Calculated properties

NbSe2 (P63/mmc, hexagonal), Ta_Nb (site 1 of 2), 1 in 12 | DFT-LDA | electronic DOS in a window of about ±0.4 eV centered on the Fermi energy 0.650 states/eV per atom
Ca2Ag4ZnGa3 (C222, orthorhombic), In_Ga (4-fold site), 1 in 9 | r2SCAN meta-GGA | electronic DOS in a window of about ±0.4 eV centered on the Fermi energy 0.443 states/eV per atom